Computed values

Within r²SCAN, a neutral C vacancy (next to 6 Ti) in TiNbAlC (space group P-3m1) (32-atom cell) is found to have a density of states within about 0.4 eV of the Fermi level of 0.415 states/eV per atom.

A Pb substitutional on As (PbAs) (site 1 of 2) in Sc4As3Te (space group P6_3/mmc) (1 in every 18 substituted) was studied in BEEF-vdW (remark: doubtful: it includes the strain energy of another functional's geometry), where its substitution energy equals 2.7 eV.

A Ti substitutional on Nb (TiNb) (6-fold site) in Nb2AlLuO8 (space group P1) (1 in every 6 substituted) was studied in HSE, where its lattice constant a equals 3.833 Å, its lattice constant b equals 6.669 Å, its lattice constant c equals 6.736 Å, its mean distance from the doped site to its 6 nearest neighbours equals 2.008 Å and its change in volume per atom equals -0.623 %.

The (10-11) face of hexagonal Gd2O2S (d_slab = 5.9 Å) was studied in GGA-PBEsol, where its electron affinity equals 1.8 eV.

ZrSnSe4 (space group Pmn21) was studied in r²SCAN+D3(BJ), where its lattice constant a equals 3.791 Å, its lattice constant b equals 6.685 Å and its lattice constant c equals 12.45 Å.

Within GGA-PBEsol, a neutral Mg monovacancy (VMg) (site 2 of 3) in HgCd2Mg3S6 (space group Cm) (36-atom cell, chemical potentials of the pure elements) is found to have a formation energy of 5.7 eV.

Within r²SCAN, a neutral La monovacancy (VLa) in In2Ru2LaB (space group P4/mmm) (supercell of 24 atoms) is found to have a mean outward shift of the defect site's first shell of neighbours of -0.016 Å and a largest shift of a host atom of 0.297 Å.

A Cu substitutional on Ge (CuGe) in beta-Ge3N4 (space group P6_3/m) (1 in every 18 substituted) was studied in MACE-MPA-0 (machine-learned potential), where its substitution energy equals 4.1 eV.

Within TPSS, the (010) face of KCl2 (space group C2/m) (d_slab = 10.8 Å) is found to have an ionization potential of 5.6 eV.

Within GGA-PBEsol, the (001) face of WYN3 (space group Cmcm) (d_slab = 6.0 Å) is found to have an electron affinity of 4.3 eV.

A neutral Ag monovacancy (VAg) (site 2 of 3) in CuAg3 (space group P4/nmm) (supercell of 32 atoms) was studied in r²SCAN, where its density of states within about 0.4 eV of the Fermi level equals 0.278 states/eV per atom.

A sheet of HfSSe (space group C2/m) (3 layers) was studied in r²SCAN, where its hole mass (harmonic mean over directions) equals 0.213 m_e.